Computed values

[RPBE on r2SCAN geometries] Ni2Si (space group Pnma), dissolved Al, rich limits set by the pure elements or spontaneous vacancies, ignoring other compounds (remark: not checked against measurements): equilibrium activation energy of diffusion as an interstitial, from its most stable site (Ni-rich) = 5.39 eV, equilibrium activation energy of diffusion as an interstitial, from its most stable site (Si-rich) = 3.84 eV
[rev-vdW-DF2] a 6-atom Rh cluster on bare hexagonal La2O3(0001), unreacted with the surface (remark: the same calculation in r2SCAN+rVV10 missed its lab check): energy of the heaped or upright form less the flat-lying form = -1.24 eV
[DFT (PBEsol)] chlorine adatom on tungsten (211) (remark: not checked against measurements): adsorption energy from the free atom (negative if bound) = -4.970 eV
[RPBE//rev-vdW-DF2] the reaction AlH(hfac)* → Al(hfac)* + H* on Cu(111), hfac: hexafluoroacetylacetonate (remark: this method puts whole depositions too far uphill): reaction energy (each species adsorbed separately) = -0.25 eV
[ωB97M-V//ωB97X-D3(BJ)] gaseous WH2(PH2)Cp: energy of the triplet relative to the singlet = 20.5 kJ/mol
[DFT (r2SCAN)] amorphous In-Ga mixed oxide with a molar In-to-Ga ratio of 1:5, O atom (bonded to 3 Ga; 3.61 Å from the defect) at interstitial H (charge -1; as H on metal; nearest metals Ga at 1.6 Å, Ga at 2.3 Å, Ga at 2.4 Å, Ga at 2.9 Å and In at 3.2 Å) (remark: not checked against measurements; a learned potential made the glass; usually not the lowest form at this charge; without the cell's charged background, about 0.2 eV higher per unit of positive charge; with the core hole its sign may differ): initial-state O 1s binding-energy shift (relative to its element's mean in the defect-free film) = 0.14 eV, initial-state O 1s binding-energy shift (relative to the same atom without the defect) = -0.04 eV
[a mean-field microkinetic model on rev-vdW-DF2 (worse than guessing on published processes)] thermal ALD of TiSi2 on Si-terminated C49-TiSi2(021) (axes a < c < b) using Ti(C6H6)2, SiHCl3 and H2 dosed in that order, doses: 10 Pa for 2 s then 100 Pa for 10 s then 100 Pa for 10 s, with 5 s purges (remark: this model missed its lab check; growth from the precursor alone may be false; the model has no sink for the precursor's carbon, so any that stays limits growth; some by-products' volatility is assumed; no growth of TiSi2, with solid C favoured; that may be false, as this functional puts deposition too far uphill; the lack of growth may be false, as a ligand can't leave in the model): net Si growth per cycle (100 °C) = 0.00 atoms/nm², net Ti growth per cycle (100 °C) = 0.00 atoms/nm², net Si growth per cycle (200 °C) = -0.019 atoms/nm², net Ti growth per cycle (200 °C) = -0.0096 atoms/nm²
[ωB97M-V/SMD//B3LYP-D4 with no outer waters] C3H4N2 binding to [Fe(C3H4N2)(H2O)5]²⁺ in water (giving [Fe(C3H4N2)2(H2O)4]²⁺ + H2O), ligand, in any protonation state: pyrazole (remark: this method missed its lab check; the method's mean absolute error on like measurements is 9.3 log units): log10 of the binding constant at 25 °C = -0.5, standard Gibbs energy of reaction at 25 °C = 2.8 kJ/mol
[LAK on r2SCAN geometries] am-In2O3, O atom (bonded to 4 In; 2.64 Å from the defect) at interstitial H (charge +1; as a hydroxyl; nearest metals In at 2.6 Å, In at 2.6 Å, In at 2.6 Å, In at 2.7 Å and In at 2.8 Å) (remark: such values missed their lab check; a learned potential made the glass; the sign means little, as η is near 1): quadrupole coupling C_Q of ¹⁷O = -1.94 MHz
[DFT (r2SCAN)] NbAl3 (space group I4/mmm), He bound to the Al vacancy, energetically preferred site on the aluminum sublattice, helium adjacent to 4 Nb and 8 Al (remark: rough, from a coarse k-mesh): relaxation volume = 1.1 Å³
[rev-vdW-DF2] NH2/NH-terminated β-Si3N4(10-10) (4.5 NH2 nm⁻², 4.5 NH nm⁻²), band of the Si-N stretch of NH2 bonded to Si (2 modes per cell) at the reacting site after the step N-H* + Hf(NMe2)4 → N-Hf(NMe2)3* + HNMe2, 1.3 nm² supercell (remark: not checked against measurements; the product may have lower forms): infrared intensity (per cell, field normal to the surface) = 28 km/mol
[TASK on r2SCAN geometries] germanium-doped InSb (F-43m) with a dopant concentration of 9.0×10²⁰ atoms/cm³ (6.25% of the antimony replaced), periodic dopant array, charge state q = 0, cell fixed to the undoped r2SCAN+rVV10 lattice, no SOC (remark: not checked against measurements): Fermi level below the valence band edge = 0.314 eV, Fermi level below the conduction band edge = 0.676 eV
[r2SCAN on r2SCAN+rVV10 geometries] densified non-crystalline SiO2, reaction Si-O + NH3 → Si-NH2 + H-O of one molecule with one Si-O bond, scission of a representative 1.62 Å bond, with 4 O around the attacked silicon and 2 Si subtending 125° at the leaving oxygen (remark: not checked against measurements; the glass is a bond-switching model; other bonds change too): energy of the molecule beside the bond before it reacts (relative to the free gas and the empty glass) = 1.15 eV
[optB88-vdW//rev-vdW-DF2] reaction SiH3Cl* → SiH2Cl* + H* on Si-terminated CoSi2(111) precovered with 3.4 acac per nm², 1.49 nm² cell, acac: acetylacetonate (remark: the same calculation in rev-vdW-DF2 missed its lab check on clean surfaces' barriers; the layer has a lower arrangement that the search missed; a lower path, on which other bonds change too, may exist; a lower path may have been missed; DFT didn't follow the whole path): activation barrier from the adsorbed reactant = 1.37 eV, energy of the transition state relative to the gas-phase reactant = 1.05 eV
[hybrid DFT (HSE06)] missing nitrogen atom with 2 added hydrogen atoms near the GaN(0001)/Al2O3 interface, interface 2 (Al2O3 on N-polar GaN(000-1)), 0.9 Å into the GaN (remark: one site in one model; not checked against measurements): binding energy (positive if bound) relative to 2 separate atoms of interstitial H 5.1 Å into the GaN (Fermi level at mid-gap of GaN) = 2.17 eV, binding energy (positive if bound) relative to 2 separate atoms of interstitial H 5.1 Å into the GaN (Fermi level at the CBM of GaN) = 2.57 eV
[r2SCAN+rVV10] a free-standing (-101) film of 8 cation layers cut from monoclinic (P21/c) HfO2, with 3 HCl taken up on each face per 35 Å² cell (remark: not checked against measurements; some molecules are loosely bound and turn easily; sensitive to the arrangement of H): change in ionisation energy from the bare film (from the bulk band edge, mean of both faces) = 1.75 eV